Computed values

In2Ga2AsBi3 in R3m by LAK (remark: doubtful: it includes the strain energy of another functional's geometry) => formation enthalpy -0.16 eV atom⁻¹
Cd2Bi in Fmmm by MACE-MPA-0 (machine-learned potential) (remark: doubtful: it relaxed to a cell whose proportions differ from the given one's by over 8%) => formation enthalpy 0.07 eV atom⁻¹
ordered Sn0.25Ge0.75S in C2/m by r²SCAN+rVV10 (remark: doubtful: it includes the strain energy of another functional's geometry) => formation enthalpy -0.28 eV atom⁻¹
ordered Hf0.75Zr0.25O2 in P-1 by DFT-PBE => formation enthalpy -3.40 eV atom⁻¹